Simulation summary

formula, symmetry, case, theory, remark, result
Pb4Hf2TiSnO12, I4mm, -, LAK, -, directionally averaged hole effective mass (harmonic mean) 0.688 mₑ; ΔH_mix relative to Pb2HfTiO6 (P4mm) and Pb2HfSnO6 (P4mm) 1.480 meV atom⁻¹
monoclinic LuScSi2O7, C2, -, PBEsol, -, average ε_∞ 3.469; directionally averaged long-wavelength refractive index 1.863
monoclinic ordered SnS0.75Se0.5Te0.75, Pm, "Cl on the Se site (site 1 of 2), 1 in every 4 substituted", r2SCAN, -, density of states within about 0.4 eV of the Fermi energy 0.222 states/eV per atom
(110)-oriented tetragonal VTiTaC3 surface, I4mm, 6.5 Å slab, PET-OMAD-S (machine-learned potential), -, surface formation energy 1.67 J m-2
(010)-oriented orthorhombic In2AlN3 surface, Imm2, 5.1 Å slab, revTPSS, -, EA 4.31 eV
Pb2SnSTe2, Cm, -, r2SCAN, -, directionally averaged hole effective mass (harmonic mean) 0.171 mₑ
C, Fd-3m, "(110) surface, 6.3 Å film, hydrogen-capped", r2SCAN, -, γ (relative to bulk and molecular H2) -0.797 J m-2
Rb2MnS2, Ibam, "Bi substituting for Mn, 1 in 6", PBE, not the ground state, total magnetic moment per cell 26 μ_B; maximum spin magnetic moment on a single atom 4.085 μ_B